DFT results

Al(N(CH<sub>3</sub>)<sub>2</sub>)2(CH3COCHCOCH3) surface species on the Al/Rh-terminated (110) facet of RhAl, acac: acetylacetonate; rev-vdW-DF2 (remark: this method missed its lab check on binding energies); harmonic free energy of adsorption at 10 Pa (200 °C) -0.51 eV; harmonic free energy of adsorption at 10 Pa (300 °C) -0.13 eV; harmonic free energy of adsorption at 10 Pa (400 °C) 0.24 eV
Si<sub>2</sub>Cl<sub>6</sub> on the Si-terminated C49-TiSi<sub>2</sub>(021) surface (a < c < b); optB88-vdW//rev-vdW-DF2 (remark: the same calculation in rev-vdW-DF2 missed its lab check on binding energies); harmonic free energy of adsorption at 10 Pa (200 °C) 0.68 eV; harmonic free energy of adsorption at 10 Pa (300 °C) 0.94 eV; harmonic free energy of adsorption at 10 Pa (400 °C) 1.19 eV
Al(CH<sub>3</sub>)<sub>3</sub> on Mo(321); rev-vdW-DF2 (remark: this method missed its lab check on binding energies; some starts fell apart, so it may be short-lived); harmonic free energy of adsorption at 10 Pa (200 °C) -1.10 eV; harmonic free energy of adsorption at 10 Pa (300 °C) -0.82 eV; harmonic free energy of adsorption at 10 Pa (400 °C) -0.54 eV
adsorbed (CH<sub>3</sub>)<sub>3</sub>CNH<sub>2</sub> on Si-terminated tetragonal MoSi<sub>2</sub>(112); RPBE//rev-vdW-DF2 (remark: the same calculation in rev-vdW-DF2 missed its lab check on binding energies); harmonic free energy of adsorption at 10 Pa (200 °C) 0.80 eV; harmonic free energy of adsorption at 10 Pa (300 °C) 1.06 eV; harmonic free energy of adsorption at 10 Pa (400 °C) 1.32 eV
CH<sub>3</sub>NCCH<sub>2</sub> on Ru(10-11); rev-vdW-DF2 (remark: this method missed its lab check on binding energies); harmonic free energy of adsorption at 10 Pa (200 °C) -2.04 eV; harmonic free energy of adsorption at 10 Pa (300 °C) -1.74 eV; harmonic free energy of adsorption at 10 Pa (400 °C) -1.45 eV
CH<sub>3</sub>OH* on NiSi(010) (Ni/Si termination, cell with b < a < c); r2SCAN+rVV10//rev-vdW-DF2 (remark: the same calculation in rev-vdW-DF2 missed its lab check on binding energies); harmonic free energy of adsorption at 10 Pa (200 °C) 0.13 eV; harmonic free energy of adsorption at 10 Pa (300 °C) 0.37 eV; harmonic free energy of adsorption at 10 Pa (400 °C) 0.60 eV
CH3CH2CH3 adsorbed on Rh(211); r2SCAN+rVV10//rev-vdW-DF2 (remark: the same calculation in rev-vdW-DF2 missed its lab check on binding energies; the slab's lower magnetic state isn't used); harmonic free energy of adsorption at 10 Pa (200 °C) 0.36 eV; harmonic free energy of adsorption at 10 Pa (300 °C) 0.58 eV; harmonic free energy of adsorption at 10 Pa (400 °C) 0.81 eV
CH3NH2 adsorbed on Si-terminated TiSi(210) (axes b < c < a); optB88-vdW//rev-vdW-DF2 (remark: the same calculation in rev-vdW-DF2 missed its lab check on binding energies); harmonic free energy of adsorption at 10 Pa (200 °C) -0.16 eV; harmonic free energy of adsorption at 10 Pa (300 °C) 0.08 eV; harmonic free energy of adsorption at 10 Pa (400 °C) 0.32 eV